DFT results

Crystal & Space group & System & Method & Remark & Result & expt. \\
\hline
defect chalcopyrite zinc indium selenide & - & +1% biaxial strain in the (001) plane & GGA-PBEsol & - & out-of-plane strain normal to (001) -1.035 % & - \\
Ga2AsSb & R3m & on the lattice of In2AsSb & r²SCAN & doubtful & near-Fermi-level density of states (DOS, window half-width ≈ 0.2 eV) 0.042 states/eV per atom & - \\
WNbAlC & P-3m1 & - & GGA-PBE & doubtful: it includes the strain energy of another functional's geometry & heat of formation -0.29 eV atom⁻¹ & - \\
SnGe3Si8 & P3m1, no. 156 & +1.2% biaxial strain in the (0001) plane & GFN1-xTB (tight binding) & - & V/N 23.6 A^3/atom & - \\
Si3As3N & P6_3/m, no. 176 & - & mBJ & - & computed min. direct gap 1.600 eV & - \\
GeSi5 & I-4m2 & -1% biaxial strain in the (110) plane & GW (G₀W₀@PBE) & - & computed min. direct gap 0.993 eV & - \\
CuTa & P-6m2, no. 187 & - & GGA-PBEsol & - & mass density 13.50 g cm⁻³; average nearest-neighbour interatomic distance 2.762 Å; unit cell dimension a 2.762 Å; unit cell dimension c 4.554 Å; average of the 12 shortest interatomic distances from the Ta site 2.771 Å & - \\
OsRu3As8 & C2/m & - & PET-OMat-S (machine-learned potential) & - & heat of formation -0.32 eV atom⁻¹ & - \\
Ca3PAs & Pmm2 & - & GGA-PBEsol & - & V/N 31.5 A^3/atom & - \\
Zn2CdSnO4 & Pm, no. 6 & - & MACE-MPA-0 (machine-learned potential) & - & heat of formation -1.33 eV atom⁻¹ & - \\
CoAlO3 & R-3 & at 9 GPa & GGA-PBE & doubtful & hole effective mass mh* harmonically averaged over directions 4.240 m_e & - \\
Al2In3Sb5 & C2, no. 5 & - & TPSS & - & conduction-band effective mass 0.04 m_e & - \\
AuCu3Ge4 & P2/m & - & GGA-PBE & - & V/N 17.2 A^3/atom & - \\
BaCaNb2O6 & Fm-3m & - & GGA-PBEsol & - & V/N 13.1 A^3/atom & - \\
CdCl2-type nickel(II) chloride & R-3m, no. 166 & -4.5% biaxial strain in the (0001) plane, other dimensions held & PBE+D3(BJ) & - & lowest optical phonon frequency at Γ (imaginary shown as negative) 177.2 1/cm & - \\
IrRu3 & Imm2, no. 44 & - & GGA-PBE & - & V/N 13.9 A^3/atom & - \\
CoPd & P-6m2 & - & GGA-PBE & - & mass density 10.21 g cm⁻³; average nearest-neighbour interatomic distance 2.639 Å; unit cell dimension a 2.701 Å; unit cell dimension c 4.257 Å; average of the 12 shortest interatomic distances from the Pd site 2.670 Å & - \\
HgPb2H6 & I4/mmm, no. 139 & - & PET-OMAD-S (machine-learned potential) & without LO-TO splitting & top zone-centre optical mode 1280 1/cm & - \\
KAg3Se2 & C2/m & +1.6% biaxial strain in the (010) plane & GGA-PBEsol & - & largest Se–ligand distance in the first coordination shell 2.730 Å; out-of-plane strain normal to (010) -1.091 % & - \\
Sn3Au8GdSr2 & Pnnm, no. 58 & - & PBE+U & - & magnetization M 0.52 μB per atom & - \\
TaGeSi & I4mm, no. 107 & -1% uniaxial strain along [110] & r²SCAN & - & N(EF) 0.257 states/eV per atom; mean magnitude of the group velocity on the Fermi surface 8.478 10⁵ m/s; E_strained − E_unstrained 1.846 meV/atom; applied uniaxial stress (σ > 0 for tension) -3.933 GPa & - \\
Ni2Co5SiGe3 & P-6m2, no. 187 & at 3 GPa & GGA-PBEsol & - & (V − V0)/V0 -1.443 % & - \\
CaF2-type cobalt disilicide & - & - & AM05 & without LO-TO splitting & top zone-centre optical mode 355 1/cm & - \\
perovskite RbMnF3 & Pm-3m & - & r²SCAN & - & G_Hill 34.93 GPa; E_VRH 90.26 GPa; maximum local spin moment 4.576 Bohr magnetons; νH 0.292; polycrystalline P-wave velocity 5.232 km s⁻¹; polycrystalline transverse sound velocity 2.835 km s⁻¹ & shear modulus = 34 GPa (cubic perovskite), Poisson's ratio = 0.284 (perovskite, 300 K, Hill average of measured single-crystal constants, ultrasonic pulse), longitudinal speed of sound = 5.12 km/s (perovskite structure, polycrystal), transverse speed of sound = 2.811 km/s (perovskite (cubic), 295 K, Hill average from single-crystal constants, ultrasonic pulse) \\
Janus SnSSe & P3m1, no. 156 & - & PBE+D3(BJ) & - & unit cell dimension a 3.753 Å; unit cell dimension c 5.908 Å; mass density 5.292 g cm⁻³; average nearest-neighbour interatomic distance 2.643 Å & - \\
MgPbSeTe & P3m1, no. 156 & - & GGA-PBE & - & hole effective mass mh* harmonically averaged over directions 0.509 m_e & - \\
natroxalate (NaCO2) & - & -0.5% uniaxial strain along [010] & GGA-PBEsol & - & computed min. direct gap 3.411 eV & - \\
Nb2ZrHfO8 & P-4m2, no. 115 & +1.5% biaxial strain in the (001) plane & DFT-LDA & doubtful & near-Fermi-level density of states (DOS, window half-width ≈ 0.4 eV) 0.501 states/eV per atom & - \\
Pb3S2Se & P-3m1, no. 164 & - & r²SCAN & - & V/N 27.3 A^3/atom & - \\
GaAl2N3 & Immm & - & GGA-PBEsol & - & largest N–ligand distance in the first coordination shell 2.090 Å & - \\
CaIrO3-type gallium(III) oxide & - & - & HSE06@PBE & - & computed min. direct gap 3.094 eV & Ga2O3 (β, C2/m): smallest direct gap = 4.9 eV (ARPES) \\
hafnium tetrachloride & P2/c, no. 13 & - & GW (G₀W₀@PBE) & - & computed min. direct gap 6.479 eV & - \\